{"compound": "Ca3N2", "space_group": "C2/m", "method": "HSE06", "calculated smallest direct gap [eV]": 2.436, "measured": "Ca3N2 (α, anti-bixbyite, Ia-3): band gap 1.55 eV"}
{"compound": "MgCd2S3", "space_group": "Cmc21", "method": "LDA", "calculated band gap [eV]": 1.62}
{"compound": "Be4Se3O", "space_group": "Amm2", "method": "r²SCAN+D3(BJ)", "calculated band gap [eV]": 1.43}
{"compound": "ordered Hf0.75Zr0.25Se2", "space_group": "P-3m1", "system": "at 1 GPa", "method": "PBE0-1/3", "calculated smallest direct gap [eV]": 2.884}
{"compound": "AlGaIn4P4Sb2", "space_group": "P1", "method": "r²SCAN", "remark": "without LO-TO splitting", "highest zone-center phonon [cm⁻¹]": 411}
{"compound": "CdHgMgTe3", "space_group": "Imm2", "method": "PBEsol", "calculated band gap [eV]": 0.59}
{"compound": "MnCo7", "space_group": "Fm-3m", "method": "SevenNet-l3i5 (machine-learned potential)", "shear modulus (Hill average) [GPa]": 89.14, "Young's modulus (Hill average) [GPa]": 223.9, "elastic constant C11 [GPa]": 201.4, "elastic constant C12 [GPa]": 128.4, "elastic constant C44 [GPa]": 159.5, "Poisson's ratio (Hill average)": 0.256}
{"compound": "C2Br4S2", "space_group": "P21/c", "method": "HSE06+D3(BJ)", "calculated smallest direct gap [eV]": 3.705}
{"compound": "L10 AuCu", "space_group": "P4/mmm", "system": "-1.6% uniaxial strain along [001]", "method": "N12", "remark": "doubtful", "mean Fermi velocity [10⁵ m/s]": 9.864}
{"compound": "PdPtScZn", "space_group": "I-4m2", "method": "r²SCAN", "formation energy [eV per atom]": -0.95}
{"compound": "InPdTa", "space_group": "Cmcm", "method": "PBEsol+DMFT", "largest lasting moment of a d shell in the paramagnet [μB]": 0.018, "largest instantaneous moment of a d shell [μB]": 0.738, "mass enhancement of the quasiparticles": 1.008}
{"compound": "K2NiF4-type F4Rb2Zn", "method": "LDA", "volume [Å³ per atom]": 15.5}
{"compound": "Sc2YAl2N5", "space_group": "R3m", "system": "+1.5% biaxial strain in the (0001) plane", "method": "PBEsol", "lowest optical phonon at the zone centre (negative if imaginary) [cm⁻¹]": 111.0}
{"compound": "LuNb2O8Sc", "space_group": "Cm", "method": "MACE-MPA-0 (machine-learned potential)", "bulk modulus [GPa]": 132}
{"compound": "Br2Cl2Cs2Zn", "space_group": "I4/mmm", "method": "WC", "calculated band gap [eV]": 2.87}
{"compound": "As2In4NP", "space_group": "P3m1", "system": "biaxial ε∥ = +1.5%, (10-10) plane", "method": "HSE06", "energy relative to the unstrained cell [meV/atom]": 4.041, "mean in-plane stress, positive in tension [GPa]": 1.764}